Relaxed structures from a DFT study of these cases:
- an O vacancy with added NH near the interface of amorphous HfO2 on amorphous SiO2
- an O vacancy near the interface of amorphous HfO2 on amorphous SiO2

They can include metastable forms and reference structures, such as a clean host or a free molecule. Learned potentials proposed many of the starting structures, and made any amorphous part.

A periodic cell (HHf40NO149Si35, charge +1, net moment 1 μB), relaxed in r2SCAN:
226
Lattice="11 0 0 0 11 0 0 0 24.3671" pbc="T T T"
O 7.058 3.706 0.078
Hf 8.065 7.372 0.131
Si 8.013 2.388 0.18
Hf 3.338 10.77 0.203
O 1.226 3.288 0.549
O 0.836 8.725 0.556
O 7.043 1.273 0.925
Hf 4.362 7.608 0.877
O 9.33 2.82 1.074
Hf 10.629 4.628 1.14
O 6.273 8.03 1.208
O 1.662 0.268 1.269
Hf 10.841 10.389 1.348
O 9.071 8.738 1.382
O 8.748 5.865 1.497
Hf 7.285 10.095 1.453
O 4.015 0.902 1.851
O 3.46 9.285 1.865
O 9.042 0.155 1.964
Hf 2.256 2.114 2.038
O 0.691 5.887 2.272
O 4.198 3.389 2.495
O 3.47 6.71 2.453
Hf 5.684 1.968 2.671
O 0.198 1.444 2.904
O 5.856 10.796 2.908
O 7.401 3.031 2.968
O 0.229 9.134 2.991
Hf 9.264 1.895 3.077
O 9.843 4.145 3.222
Hf 7.925 4.988 3.195
Hf 1.652 7.631 3.184
O 7.556 9.123 3.277
O 1.571 3.491 3.389
Hf 9.358 8.277 3.384
Hf 3.756 10.476 3.468
Hf 4.024 5.088 3.641
O 5.996 5.514 3.625
O 2.574 1.021 3.902
O 8.187 0.594 4.333
Hf 0.42 4.995 4.322
O 8.362 6.673 4.341
O 10.933 7.099 4.386
O 2.796 8.747 4.465
O 5.376 1.691 4.606
O 2.218 5.995 4.584
Hf 6.696 10.097 4.812
Hf 1.138 1.985 4.953
O 10.015 2.321 5.147
O 4.704 10.192 5.205
O 3.924 3.899 5.312
O 9.293 9.097 5.284
O 7.654 4.426 5.428
O 6.156 8.181 5.466
O 0.3 0.158 5.631
O 4.484 6.315 5.551
Hf 6.553 6.215 5.687
O 1.317 3.878 5.81
Hf 9.221 0.335 6.031
O 10.206 5.294 6.026
Hf 4.133 8.386 6.073
Hf 9.836 7.296 6.194
Hf 4.458 2.187 6.304
Hf 9.099 3.613 6.533
O 2.438 1.62 6.585
Hf 2.805 5.164 6.565
O 7.312 10.635 6.668
O 8.38 1.825 7.103
O 8.062 6.784 7.053
O 0.499 8.022 7.085
Hf 0.834 10.069 7.168
O 2.786 9.673 7.329
O 4.873 0.56 7.542
O 3.278 7.034 7.512
O 5.938 2.871 7.551
O 9.825 10.286 7.715
O 3.437 3.669 7.915
O 5.119 8.837 7.95
O 0.017 3.035 7.97
O 1.302 5.52 8.005
O 5.842 5.744 8.043
Hf 6.785 0.976 8.153
Hf 1.833 2.237 8.46
O 8.814 4.217 8.454
O 0.919 0.426 8.649
Hf 1.685 7.421 8.765
Hf 7.811 6.001 8.926
Hf 3.943 10.352 8.939
Hf 5.124 3.971 9.209
Hf 10.846 4.622 9.185
O 9.815 6.473 9.219
Hf 4.883 7.335 9.331
O 3.305 1.274 9.51
O 6.102 10.297 9.506
O 8.423 1.049 9.57
O 0.431 8.928 9.552
O 3.188 8.486 9.676
Hf 10.112 10.737 9.691
O 6.921 7.565 9.758
O 3.823 5.75 9.919
O 5.969 2.121 10.004
O 1.389 3.532 10.241
O 6.892 4.562 10.152
Hf 8.001 2.84 10.498
O 1.105 6.283 10.486
O 9.085 9.215 10.672
O 9.828 3.722 10.864
Hf 10.454 7.635 10.903
O 4.011 3.614 10.99
O 10.79 0.923 11.061
Hf 7.102 9.185 11.052
O 3.953 10.553 11.228
O 5.131 8.254 11.302
Hf 4.179 1.654 11.392
Hf 2.597 5.036 11.433
H 9.01 5.484 11.847
Hf 0.264 2.609 11.862
N 9.002 6.494 11.942
O 7.218 10.886 11.988
Si 4.206 9.272 12.191
O 2.351 1.867 12.311
O 7.873 2.377 12.367
O 0.341 8.017 12.584
O 5.424 1.578 12.904
O 1.01 4.346 12.927
Si 6.979 1.156 12.973
O 3.468 5.876 12.987
O 7.298 8.21 13.016
O 2.946 8.686 13.008
Si 8.42 7.035 13.418
O 5.242 9.726 13.391
O 0.298 1.891 13.732
Si 1.828 1.417 13.823
O 1.977 10.847 13.977
Si 0.067 7.663 14.13
O 9.621 4.186 14.22
Si 6.153 8.649 14.172
O 7.697 5.912 14.322
Si 0.225 4.591 14.379
Si 4.309 6.016 14.356
O 5.341 7.288 14.368
O 9.468 7.86 14.353
Si 2.338 9.35 14.377
O 7.482 0.791 14.46
O 5.07 4.597 14.582
O 0.422 6.171 14.586
O 2.774 2.172 14.867
O 1.019 8.648 14.972
Si 8.409 4.73 15.186
O 7.029 9.336 15.338
O 3.445 9.329 15.553
O 7.218 3.76 15.739
O 3.462 6.281 15.729
Si 7.655 10.823 15.725
O 0.696 3.902 15.757
Si 5.599 3.9 15.956
O 4.916 2.458 16.265
O 9.186 10.904 16.264
Si 3.363 2.014 16.366
O 9.195 5.334 16.455
O 0.266 1.475 16.815
O 3.054 0.527 16.889
O 6.78 0.315 16.982
Si 3.357 9.961 17.043
Si 0.862 2.986 17.077
O 5.091 4.841 17.195
Si 4.21 6.218 17.178
O 2.464 2.952 17.338
Si 9.989 0.685 17.449
O 5.31 7.389 17.396
O 4.745 9.882 17.785
Si 8.938 5.718 17.997
O 2.355 9.08 17.951
O 7.627 6.593 18.109
O 9.123 1.837 18.233
Si 6.173 10.424 18.171
O 3.112 6.493 18.335
O 0.12 3.521 18.422
O 10.198 6.564 18.52
Si 6.458 7.568 18.528
O 7.035 9.086 18.489
O 10.391 10.618 18.603
O 8.682 4.373 18.849
Si 2.608 7.888 19.032
Si 9.674 3.127 19.066
O 6.024 0.331 19.473
O 1.231 7.603 19.76
Si 10.687 7.242 19.891
O 5.936 7.162 20.013
Si 9.913 10.222 20.105
O 3.66 8.391 20.175
O 9.887 8.614 20.229
O 8.443 10.79 20.443
Si 7.043 0.547 20.684
O 9.71 2.863 20.679
O 7.228 2.132 20.821
Si 4.755 7.57 21.049
O 10.487 6.174 21.102
O 10.938 10.899 21.168
Si 8.398 2.875 21.64
O 3.985 6.283 21.661
O 7.866 4.349 22.024
O 6.338 10.987 22.017
O 5.435 8.501 22.218
Si 0.453 0.346 22.621
O 1.016 1.884 22.584
O 1.06 7.511 22.615
O 5.238 4.232 22.651
Si 10.686 6.591 22.654
O 2.625 4.127 22.754
Si 3.913 5.155 22.838
O 8.577 2.058 23.05
Si 6.156 9.736 22.986
O 1.757 10.297 22.951
Si 6.719 4.643 23.143
O 9.453 7.473 23.145
Si 1.996 2.824 23.49
Si 1.621 8.687 23.534
O 6.795 6.176 23.561
O 10.792 5.346 23.698
O 10.472 0.043 23.841
O 3.218 8.63 23.832
O 7.529 9.353 23.766
O 3.115 1.815 24.103
O 3.957 5.937 24.247
O 5.292 10.264 24.279

A periodic cell (HHf40NO149Si35, charge -2), relaxed in r2SCAN:
226
Lattice="11 0 0 0 11 0 0 0 24.3671" pbc="T T T"
O 7.017 3.683 0.041
Si 7.984 2.371 0.163
Hf 8.03 7.345 0.213
Hf 3.309 10.775 0.207
O 1.197 3.258 0.557
O 0.78 8.745 0.594
O 7.014 1.252 0.883
Hf 4.309 7.616 0.917
O 9.298 2.799 1.05
O 1.638 0.28 1.247
Hf 10.569 4.621 1.174
O 6.229 8.011 1.236
Hf 10.814 10.423 1.44
O 8.704 5.787 1.476
O 9.021 8.691 1.465
Hf 7.277 10.093 1.513
O 3.984 0.915 1.835
O 3.478 9.317 1.845
O 8.993 0.163 1.993
Hf 2.221 2.118 2.077
O 0.627 5.883 2.294
O 4.127 3.38 2.495
O 3.414 6.735 2.476
Hf 5.644 1.976 2.69
O 0.153 1.383 2.868
O 5.847 10.829 2.922
O 7.381 2.999 2.956
O 0.188 9.15 3.042
Hf 9.242 1.906 3.131
O 9.814 4.124 3.22
Hf 7.871 4.976 3.245
Hf 1.593 7.632 3.265
O 7.547 9.167 3.339
O 1.495 3.471 3.4
O 5.953 5.475 3.527
Hf 9.334 8.284 3.542
Hf 3.736 10.48 3.485
Hf 4.01 5.099 3.66
O 2.542 1.025 3.896
O 8.305 6.659 4.323
O 8.206 0.607 4.381
Hf 0.366 5.008 4.367
O 2.763 8.804 4.426
O 10.922 7.104 4.461
O 5.37 1.731 4.619
O 2.195 6 4.597
Hf 6.685 10.119 4.885
Hf 1.147 2.014 5.005
O 10.022 2.374 5.172
O 4.697 10.215 5.199
O 3.89 3.887 5.286
O 7.632 4.428 5.437
O 6.153 8.183 5.418
O 9.273 9.066 5.409
O 0.305 0.197 5.622
O 4.512 6.288 5.555
O 1.3 3.902 5.819
Hf 6.602 6.244 5.811
O 10.163 5.316 6.041
Hf 9.234 0.358 6.102
Hf 4.138 8.397 6.099
Hf 4.514 2.25 6.366
Hf 9.881 7.298 6.472
O 2.47 1.673 6.593
Hf 9.078 3.649 6.628
Hf 2.816 5.185 6.573
O 7.338 10.662 6.716
O 0.669 8.144 6.994
O 8.016 6.824 7.123
O 8.432 1.843 7.194
Hf 0.923 10.158 7.176
O 2.85 9.763 7.3
O 4.934 0.61 7.521
O 3.297 7.021 7.5
O 5.991 2.921 7.604
O 9.897 10.331 7.733
O 5.107 8.829 7.793
O 3.496 3.72 7.919
O 1.302 5.565 7.914
O 0.038 3.079 8.02
O 5.894 5.752 8.087
Hf 6.807 0.947 8.286
Hf 1.875 2.31 8.484
O 8.884 4.417 8.47
O 0.97 0.527 8.649
O 9.993 6.869 8.649
Hf 1.705 7.502 8.723
Hf 4.11 10.368 8.949
Hf 5.214 4.06 9.241
Hf 10.891 4.75 9.206
Hf 7.968 6.165 9.215
Hf 4.916 7.392 9.19
O 6.867 7.814 9.441
O 3.375 1.308 9.489
O 3.237 8.533 9.621
O 0.51 9 9.552
O 6.127 10.457 9.585
O 8.502 1.145 9.663
Hf 10.195 10.872 9.704
O 3.908 5.787 9.943
O 6.018 2.217 10.059
O 6.973 4.638 10.236
O 1.468 3.598 10.255
O 1.167 6.277 10.329
H 9.794 5.676 10.494
O 9.173 9.393 10.544
Hf 8.018 2.871 10.638
Hf 10.354 7.617 10.683
O 9.907 3.503 10.834
O 4.056 3.654 11.025
Hf 7.215 9.096 11.037
O 0.017 0.832 11.178
O 5.161 8.286 11.288
O 3.94 10.584 11.251
Hf 4.265 1.668 11.354
Hf 2.658 5.1 11.377
N 8.403 7.109 11.364
Hf 0.372 2.597 11.846
Si 4.204 9.278 12.163
O 7.288 10.757 12.15
O 2.451 1.9 12.331
O 0.293 7.511 12.396
O 7.89 2.313 12.477
O 5.45 1.515 12.915
O 2.86 8.688 12.884
Si 6.997 1.062 13.028
O 1.012 4.354 12.978
O 3.449 5.915 13.029
Si 8.226 7.036 13.024
O 7.132 8.27 13.11
O 5.074 9.7 13.514
Si 1.9 1.441 13.811
O 0.376 1.924 13.764
O 7.666 5.729 13.835
Si 10.979 7.478 13.958
O 9.37 7.625 14.044
O 2.04 10.874 14.002
Si 2.221 9.317 14.244
O 9.646 4.161 14.324
Si 6.052 8.661 14.259
Si 0.25 4.546 14.431
Si 4.261 6.007 14.405
O 5.315 7.257 14.532
O 7.419 0.813 14.583
O 4.997 4.568 14.613
O 0.798 8.685 14.649
O 0.413 6.131 14.723
O 2.828 2.194 14.883
Si 8.338 4.832 15.019
O 6.938 9.346 15.437
O 3.204 9.15 15.528
O 7.204 3.848 15.686
O 0.71 3.864 15.837
O 3.421 6.22 15.804
Si 7.632 10.801 15.791
Si 5.593 3.877 15.953
O 4.974 2.404 16.282
O 8.896 5.711 16.276
O 9.197 10.823 16.27
Si 3.417 1.959 16.357
O 3.095 0.453 16.819
O 0.307 1.385 16.825
Si 3.316 9.873 16.961
O 6.863 0.282 17.13
Si 0.911 2.893 17.102
O 5.059 4.761 17.233
Si 4.196 6.15 17.23
Si 10.013 0.607 17.439
O 2.513 2.849 17.374
O 5.346 7.267 17.474
O 4.779 9.773 17.563
Si 8.908 5.76 17.885
O 2.361 9.079 17.997
O 9.149 1.759 18.21
Si 6.115 10.34 18.187
O 3.109 6.477 18.393
O 7.657 6.552 18.433
O 0.19 3.395 18.475
O 8.742 4.291 18.519
O 10.217 6.512 18.465
O 6.952 9.016 18.603
O 10.41 10.559 18.616
Si 6.417 7.491 18.663
Si 9.678 3.083 18.99
Si 2.583 7.876 19.067
O 5.86 0.212 19.51
O 1.188 7.586 19.758
Si 10.642 7.201 19.867
O 5.83 7.09 20.117
Si 9.855 10.182 20.099
O 3.611 8.402 20.222
O 9.826 8.569 20.194
O 8.364 10.754 20.338
O 9.589 2.923 20.61
Si 6.961 0.485 20.654
O 7.15 2.075 20.761
O 10.44 6.161 21.099
Si 4.666 7.562 21.135
O 10.809 10.871 21.214
Si 8.291 2.866 21.591
O 3.852 6.298 21.725
O 7.726 4.331 21.955
O 6.346 10.94 22.028
O 5.384 8.492 22.268
O 0.926 1.864 22.592
O 0.973 7.523 22.639
Si 0.365 0.323 22.665
O 5.154 4.25 22.667
Si 10.616 6.575 22.67
O 2.544 4.114 22.761
Si 3.818 5.149 22.891
O 1.676 10.28 22.947
O 8.522 2.07 22.999
Si 6.14 9.715 23.032
Si 6.649 4.646 23.144
O 9.366 7.434 23.152
Si 1.935 2.79 23.496
O 6.751 6.17 23.576
Si 1.55 8.688 23.571
O 10.748 5.326 23.699
O 3.153 8.616 23.84
O 7.506 9.332 23.806
O 10.403 0.034 23.897
O 3.093 1.78 24.01
O 3.877 5.922 24.296
O 5.255 10.265 24.28

A periodic cell (HHf40NO149Si35, charge -2), relaxed in r2SCAN:
226
Lattice="11 0 0 0 11 0 0 0 24.3671" pbc="T T T"
O 7.031 3.664 0.054
Si 7.998 2.352 0.186
Hf 8.05 7.33 0.212
Hf 3.335 10.758 0.225
O 1.224 3.264 0.554
O 0.816 8.732 0.601
O 7.026 1.229 0.892
Hf 4.321 7.584 0.929
O 9.307 2.778 1.08
Hf 10.572 4.596 1.179
O 6.238 7.989 1.232
O 1.651 0.269 1.253
Hf 10.83 10.404 1.435
O 8.704 5.748 1.457
O 9.034 8.669 1.462
Hf 7.273 10.067 1.508
O 3.993 0.891 1.854
O 3.494 9.296 1.857
O 9.002 0.127 1.99
Hf 2.237 2.11 2.07
O 0.6 5.879 2.304
O 4.123 3.359 2.504
O 3.405 6.698 2.477
Hf 5.636 1.948 2.713
O 0.147 1.366 2.871
O 5.843 10.795 2.933
O 7.371 2.968 2.966
O 0.192 9.131 3.038
Hf 9.222 1.864 3.133
O 9.8 4.098 3.231
Hf 7.868 4.95 3.237
Hf 1.588 7.614 3.267
O 7.527 9.114 3.316
O 1.486 3.464 3.386
Hf 9.329 8.267 3.536
Hf 3.731 10.457 3.502
O 5.936 5.439 3.601
Hf 3.972 5.065 3.689
O 2.534 1.007 3.9
O 8.312 6.63 4.273
O 8.165 0.557 4.371
Hf 0.338 5 4.359
O 2.752 8.775 4.438
O 10.924 7.106 4.487
O 5.31 1.704 4.625
O 2.167 5.971 4.598
Hf 6.668 10.043 4.874
Hf 1.101 1.982 4.967
O 9.988 2.301 5.149
O 4.686 10.172 5.213
O 3.819 3.849 5.301
O 7.64 4.401 5.433
O 6.098 8.122 5.398
O 9.22 9.063 5.392
O 0.255 0.148 5.575
O 4.452 6.245 5.576
O 1.237 3.868 5.812
Hf 6.528 6.175 5.766
O 10.132 5.29 6.027
Hf 9.191 0.275 6.088
Hf 4.102 8.347 6.124
Hf 4.41 2.19 6.361
Hf 9.874 7.262 6.471
O 2.358 1.595 6.599
Hf 9.099 3.577 6.6
Hf 2.733 5.154 6.607
O 7.292 10.589 6.72
O 7.958 6.855 7.041
O 0.626 8.177 7.044
O 8.359 1.787 7.133
Hf 0.92 10.187 7.143
O 2.845 9.769 7.277
O 4.874 0.55 7.51
O 3.136 7.025 7.46
O 5.907 2.87 7.565
O 9.882 10.267 7.733
O 3.409 3.641 7.898
O 5.084 8.728 7.855
O 10.947 3.078 8
O 1.285 5.468 8.038
O 5.815 5.743 8.032
Hf 6.753 0.943 8.217
Hf 1.762 2.295 8.49
O 8.736 4.222 8.452
O 10.004 6.687 8.517
O 0.885 0.476 8.684
Hf 1.567 7.423 8.778
Hf 3.999 10.327 8.928
Hf 7.896 6.069 8.992
Hf 5.126 4.006 9.214
Hf 10.724 4.724 9.292
Hf 4.87 7.337 9.275
O 3.292 1.257 9.472
O 8.411 1.026 9.625
O 3.139 8.479 9.61
O 6.041 10.425 9.569
O 0.372 8.9 9.699
Hf 10.13 10.666 9.735
O 6.867 7.59 9.78
O 3.8 5.738 9.896
O 5.94 2.146 10.01
O 6.841 4.573 10.152
O 1.398 3.521 10.259
Hf 7.962 2.847 10.512
O 1.042 6.24 10.477
N 9.265 5.829 10.616
O 8.988 9.177 10.612
O 9.886 3.357 10.782
O 3.987 3.608 10.998
Hf 10.318 7.571 11.019
Hf 7.016 9.333 10.969
O 10.89 0.706 11.192
Hf 4.212 1.64 11.33
O 5.083 8.294 11.282
O 3.863 10.558 11.253
Hf 2.566 5.034 11.383
H 8.921 5.354 11.44
Hf 0.33 2.466 11.837
O 7.307 10.909 12.109
Si 4.174 9.288 12.193
O 2.399 1.815 12.334
O 7.794 2.455 12.404
O 0.403 7.89 12.626
O 5.394 1.551 12.905
O 0.99 4.303 12.919
Si 6.965 1.192 13.01
O 3.429 5.916 12.95
O 7.306 8.304 12.971
O 2.952 8.679 13.058
Si 8.626 7.28 13.263
O 5.212 9.744 13.395
Si 1.877 1.401 13.842
O 0.346 1.865 13.771
O 7.851 6.035 14.087
Si 6.178 8.669 14.117
O 2.014 10.841 14.097
O 9.623 4.155 14.231
Si 0.085 7.647 14.185
Si 4.289 6.071 14.292
O 5.368 7.299 14.341
Si 0.22 4.554 14.359
Si 2.378 9.33 14.43
O 7.431 0.902 14.544
O 5.015 4.634 14.537
O 9.524 7.997 14.487
O 0.385 6.131 14.638
O 2.816 2.187 14.88
O 1.088 8.592 15.028
Si 8.416 4.877 15.061
O 7.003 9.377 15.324
O 3.484 9.322 15.621
O 7.209 3.934 15.655
O 3.457 6.353 15.684
Si 7.62 10.852 15.732
O 0.688 3.869 15.759
Si 5.599 3.982 15.901
O 4.961 2.527 16.262
O 9.155 10.911 16.288
Si 3.417 2.051 16.365
O 9.14 5.489 16.381
O 0.292 1.437 16.845
O 3.162 0.564 16.919
O 6.749 0.303 17.019
Si 0.879 2.961 17.068
Si 4.211 6.291 17.122
Si 3.378 9.987 17.086
O 5.068 4.902 17.152
O 2.482 2.954 17.343
O 5.348 7.422 17.36
Si 9.993 0.664 17.458
Si 8.93 5.74 17.946
O 4.729 9.852 17.896
O 2.324 9.16 17.998
O 9.137 1.816 18.248
O 7.622 6.588 18.204
Si 6.169 10.415 18.215
O 3.123 6.578 18.29
O 0.143 3.497 18.423
O 10.193 6.548 18.529
Si 6.443 7.575 18.544
O 7.043 9.085 18.531
O 10.395 10.598 18.618
O 8.692 4.353 18.739
Si 9.681 3.129 19.043
Si 2.586 7.932 19.038
O 6.023 0.328 19.515
O 1.215 7.584 19.751
Si 10.671 7.222 19.907
O 5.861 7.164 20.002
Si 9.916 10.21 20.123
O 3.608 8.409 20.217
O 9.879 8.601 20.24
O 8.447 10.785 20.443
Si 7.054 0.541 20.716
O 9.694 2.911 20.663
O 7.235 2.128 20.827
O 10.475 6.166 21.123
Si 4.713 7.578 21.072
O 10.922 10.885 21.199
Si 8.396 2.891 21.647
O 3.949 6.285 21.678
O 7.839 4.357 22.017
O 6.375 10.973 22.051
O 5.43 8.508 22.207
O 0.987 1.862 22.603
O 5.217 4.235 22.637
Si 0.429 0.321 22.67
O 2.606 4.106 22.749
Si 10.652 6.567 22.693
O 1.013 7.51 22.651
Si 3.885 5.144 22.854
O 8.59 2.067 23.042
Si 6.163 9.715 23.017
O 1.733 10.272 22.967
Si 6.697 4.638 23.154
O 9.404 7.428 23.173
Si 1.986 2.798 23.504
O 6.764 6.165 23.579
Si 1.592 8.675 23.581
O 10.778 5.311 23.711
O 3.192 8.593 23.849
O 7.52 9.315 23.802
O 10.447 0.015 23.882
O 3.127 1.786 24.054
O 3.924 5.912 24.264
O 5.275 10.248 24.274

A periodic cell (HHf40NO149Si35, charge -2), relaxed in r2SCAN:
226
Lattice="11 0 0 0 11 0 0 0 24.3671" pbc="T T T"
O 7.038 3.649 0.034
Si 8.007 2.341 0.174
Hf 8.039 7.328 0.167
Hf 3.305 10.744 0.267
O 0.803 8.667 0.48
O 1.225 3.271 0.554
O 7.055 1.209 0.9
Hf 4.316 7.569 0.94
O 9.318 2.762 1.054
Hf 10.569 4.611 1.146
O 6.237 7.995 1.203
O 1.571 0.273 1.268
Hf 10.819 10.27 1.276
O 8.695 5.767 1.41
O 9.047 8.696 1.388
Hf 7.301 10.082 1.489
O 3.491 9.289 1.847
O 3.968 0.872 1.874
O 9.104 0.135 1.983
Hf 2.266 2.144 2.087
O 0.582 5.936 2.182
O 4.245 3.334 2.465
O 3.414 6.657 2.479
Hf 5.684 1.916 2.704
O 7.399 2.983 2.927
O 5.834 10.779 2.905
O 0.26 1.71 2.962
O 0.218 9.151 2.981
Hf 9.273 1.91 3.106
O 9.815 4.113 3.222
Hf 7.912 4.951 3.189
Hf 1.592 7.518 3.279
O 7.551 9.142 3.284
O 1.841 3.688 3.38
Hf 9.378 8.341 3.461
Hf 3.672 10.443 3.531
O 5.952 5.45 3.572
Hf 3.954 4.998 3.664
O 2.543 1.039 3.924
Hf 0.475 5.034 4.248
O 8.17 0.594 4.329
O 8.319 6.673 4.293
O 10.864 7.122 4.433
O 2.763 8.792 4.474
O 5.39 1.695 4.641
O 2.285 6.044 4.72
Hf 6.67 10.119 4.828
Hf 1.081 2.068 4.962
O 9.931 2.266 5.191
O 4.682 10.203 5.224
O 3.922 3.897 5.358
O 7.633 4.404 5.396
O 6.159 8.209 5.406
O 9.235 9.127 5.353
O 0.283 0.192 5.65
Hf 6.574 6.247 5.581
O 4.553 6.31 5.604
O 1.33 3.838 5.884
Hf 9.191 0.347 6.06
O 10.181 5.267 6.064
Hf 4.133 8.355 6.105
Hf 9.836 7.265 6.213
Hf 4.454 2.2 6.342
Hf 9.07 3.624 6.528
O 2.451 1.608 6.608
Hf 2.723 5.179 6.577
O 7.277 10.656 6.688
O 8.015 6.749 7.045
O 0.459 8.058 7.126
O 8.366 1.828 7.168
Hf 0.834 10.106 7.179
O 2.771 9.703 7.349
O 4.88 0.558 7.542
O 3.17 7.034 7.484
O 5.923 2.877 7.611
O 9.814 10.325 7.751
O 5.083 8.749 7.884
O 10.992 3.026 8.033
O 3.432 3.672 7.975
O 1.246 5.527 8.076
Hf 6.771 0.959 8.21
O 5.787 5.744 8.163
Hf 1.839 2.254 8.433
O 8.783 4.226 8.474
O 0.902 0.45 8.675
Hf 1.665 7.443 8.79
Hf 7.767 6.011 8.933
Hf 4.003 10.336 8.928
Hf 5.099 4.006 9.237
Hf 10.803 4.626 9.207
O 9.762 6.485 9.279
Hf 4.888 7.362 9.311
O 3.305 1.266 9.505
O 8.418 1.067 9.644
O 0.412 8.951 9.6
O 6.083 10.428 9.597
O 3.18 8.5 9.682
Hf 10.116 10.761 9.71
O 6.922 7.588 9.803
O 3.77 5.795 9.948
O 5.952 2.181 10.067
O 6.895 4.596 10.217
O 1.373 3.566 10.282
Hf 7.967 2.864 10.537
O 1.073 6.329 10.544
O 9.045 9.244 10.653
O 9.809 3.721 10.908
Hf 10.408 7.668 10.915
O 3.982 3.636 11.025
Hf 7.041 9.335 10.973
O 10.803 0.913 11.122
O 5.119 8.309 11.31
O 3.878 10.576 11.271
Hf 4.191 1.662 11.36
Hf 2.574 5.07 11.42
Hf 0.266 2.621 11.855
H 8.953 5.487 11.873
N 9.052 6.481 12.031
Si 4.165 9.291 12.196
O 7.314 10.852 12.19
O 2.356 1.873 12.325
O 7.839 2.41 12.419
O 0.268 8.116 12.617
O 5.407 1.556 12.909
Si 6.97 1.175 13.032
O 0.993 4.361 12.954
O 3.455 5.894 13.012
O 7.258 8.196 13.023
O 2.909 8.682 13.022
Si 8.386 7.056 13.444
O 5.18 9.737 13.423
Si 1.819 1.424 13.814
O 0.3 1.926 13.756
O 1.924 10.851 14.005
Si 0.006 7.694 14.141
Si 6.137 8.672 14.153
O 9.6 4.17 14.258
Si 0.199 4.607 14.377
O 7.673 5.921 14.359
Si 4.296 6.039 14.365
O 5.321 7.315 14.427
O 9.414 7.886 14.41
Si 2.29 9.35 14.376
O 7.4 0.929 14.581
O 5.059 4.616 14.61
O 0.362 6.193 14.585
O 2.77 2.15 14.886
O 0.986 8.643 15.006
Si 8.392 4.739 15.201
O 6.998 9.395 15.326
O 3.396 9.339 15.56
O 3.438 6.275 15.746
Si 7.636 10.862 15.742
O 7.203 3.779 15.785
O 0.695 3.945 15.773
Si 5.583 3.904 15.972
O 9.194 10.927 16.23
O 4.912 2.454 16.283
Si 3.357 2.009 16.377
O 9.188 5.334 16.472
O 0.273 1.494 16.805
O 3.054 0.534 16.942
Si 3.349 9.961 17.043
O 6.845 0.295 17.079
Si 0.863 3.007 17.068
O 5.056 4.826 17.222
Si 4.178 6.203 17.191
O 2.464 2.963 17.343
Si 9.993 0.696 17.42
O 5.278 7.368 17.435
O 4.764 9.867 17.732
Si 8.929 5.715 18.007
O 2.365 9.085 17.977
O 7.596 6.558 18.123
O 9.136 1.847 18.216
Si 6.171 10.385 18.208
O 3.073 6.475 18.343
O 0.129 3.526 18.428
O 10.174 6.587 18.518
Si 6.426 7.521 18.566
O 7.004 9.036 18.553
O 10.395 10.617 18.564
O 8.692 4.372 18.865
Si 2.597 7.878 19.044
Si 9.683 3.124 19.069
O 5.979 0.275 19.518
O 1.212 7.604 19.756
Si 10.665 7.249 19.9
O 5.904 7.085 20.038
Si 9.926 10.237 20.076
O 3.66 8.365 20.177
O 9.879 8.631 20.213
O 8.451 10.805 20.387
Si 7.045 0.531 20.687
O 9.712 2.843 20.675
O 7.231 2.12 20.782
O 10.44 6.175 21.088
Si 4.74 7.544 21.079
O 10.967 10.915 21.112
Si 8.393 2.853 21.634
O 3.95 6.273 21.69
O 7.854 4.326 21.997
O 6.394 10.978 22.035
O 5.442 8.512 22.184
Si 0.461 0.311 22.601
O 1.014 1.852 22.589
O 5.23 4.217 22.615
O 1.042 7.481 22.56
Si 10.666 6.552 22.662
O 2.623 4.087 22.752
Si 3.899 5.123 22.86
O 1.757 10.254 22.912
O 8.565 2.025 23.026
Si 6.146 9.73 23.005
Si 6.71 4.618 23.128
O 9.434 7.432 23.164
Si 1.987 2.792 23.518
O 6.782 6.153 23.523
Si 1.628 8.641 23.49
O 10.801 5.283 23.643
O 3.209 8.563 23.83
O 7.504 9.329 23.788
O 10.432 10.97 23.761
O 3.116 1.782 24.097
O 5.24 10.281 24.232
O 3.959 5.889 24.268
